Simulation summary

When SnO [Pmn2₁] is calculated with MACE-MPA-0 (machine-learned potential) (remark: doubtful: it includes the strain energy of another functional's geometry), the E − E(Cmce) is -43.41 meV atom⁻¹.
When low quartz (SiO₂) is calculated with non-SCC DFTB (tight binding), the E − E(Cmce) is -19.00 meV atom⁻¹.